DFT results

Sc₂AlGa₂N₅ (R3m) by PET-OMat-S (machine-learned potential) → lowest zone-center optical phonon frequency (negative if imaginary) 84.59 1/cm
Cs₂K₃NaO₂Te (P4̄m2) by GGA-PBEsol → lowest zone-center optical phonon frequency (negative if imaginary) -38.15 1/cm
sulvanite-type copper tantalum selenide, +2.4% uniaxial strain along [111], other dimensions held by r²SCAN → lowest zone-center optical phonon frequency (negative if imaginary) 74.97 1/cm, relative permittivity εr (electronic contribution, averaged over directions) 6.416, directionally averaged long-wavelength refractive index 2.533, birefringence Δn (ne − no) 0.020
Ti₂S₃Se (P3m1) by GFN1-xTB (tight binding) (remark: doubtful: it relaxed to a cell whose proportions differ from the given one's by over 8%) → lowest zone-center optical phonon frequency (negative if imaginary) -31.85 1/cm
Li₂AuIn (F4̄3m), at 5 GPa by r²SCAN+SOC → lowest zone-center optical phonon frequency (negative if imaginary) 137.7 1/cm
NbHf₂MoC₄ (Cmm2) by MACE-MPA-0 (machine-learned potential) → lowest zone-center optical phonon frequency (negative if imaginary) 73.97 1/cm
CuH (P63mc) by GGA-PBE → lowest zone-center optical phonon frequency (negative if imaginary) 87.54 1/cm, relative permittivity εr (electronic contribution, averaged over directions) 12.93
W₂Mo₂S₇Se (Pm) by PET-OMAD-S+D3(BJ) (machine-learned potential) → lowest zone-center optical phonon frequency (negative if imaginary) 34.72 1/cm
cubic titanium disulphide (Fd3̄m), at 8 GPa by PET-OMAD-S (machine-learned potential) → lowest zone-center optical phonon frequency (negative if imaginary) 117.2 1/cm
CoNi₂Cu (P2/m) by EAM (force field) → lowest zone-center optical phonon frequency (negative if imaginary) 132.3 1/cm
Al₂PAs (F4̄3m) by MACE-MPA-0 (machine-learned potential) → lowest zone-center optical phonon frequency (negative if imaginary) 84.66 1/cm
2H-zinc(II) sulfide by PBE+D3 → lowest zone-center optical phonon frequency (negative if imaginary) 70.21 1/cm
Na3VO4 (I-42m), +0.8% biaxial strain in the (001) plane by GGA-PBE → lowest zone-center optical phonon frequency (negative if imaginary) 138.0 1/cm, relative permittivity εr (electronic contribution, averaged over directions) 2.641, directionally averaged long-wavelength refractive index 1.625, birefringence Δn (ne − no) -0.005
zinc aluminum sulfide (Fd3̄m) by vdW-DF-cx → lowest zone-center optical phonon frequency (negative if imaginary) 112.6 1/cm
SnGeSi₄P₈ (Pm) by PET-OMAD-S (machine-learned potential) → lowest zone-center optical phonon frequency (negative if imaginary) -145.8 1/cm
NiAs-type PtSb, -1% biaxial strain in the (11-20) plane by GGA-PBE → lowest zone-center optical phonon frequency (negative if imaginary) 45.50 1/cm
silicon dicarbide (P3̄m1) by GGA-PBEsol → lowest zone-center optical phonon frequency (negative if imaginary) 192.2 1/cm
Al₅P₃As₂ (R3m), -1% uniaxial strain along [0001] by GGA-PBE → lowest zone-center optical phonon frequency (negative if imaginary) 59.92 1/cm
AuC12, sheet by PET-OMat-S (machine-learned potential) → lowest zone-center optical phonon frequency (negative if imaginary) 23.58 1/cm
CaCuP (P63/mmc), -1.5% uniaxial strain along [0001] by r²SCAN → lowest zone-center optical phonon frequency (negative if imaginary) 105.4 1/cm
TiTaMo₂ (P4/mmm) by GGA-PBEsol → lowest zone-center optical phonon frequency (negative if imaginary) 121.3 1/cm
nickel(IV) oxide, two-dimensional structure by PW91 → lowest zone-center optical phonon frequency (negative if imaginary) 481.0 1/cm
gallia (P3̄m1) by GGA-PBE → lowest zone-center optical phonon frequency (negative if imaginary) -106.6 1/cm, relative permittivity εr (electronic contribution, averaged over directions) 3.868 [experiment: Ga2O3 (β, C2/m): electronic permittivity = 3.6]
germanium(II) selenide, two-dimensional structure, +3% biaxial strain in its plane by GGA-PBE → lowest zone-center optical phonon frequency (negative if imaginary) 73.08 1/cm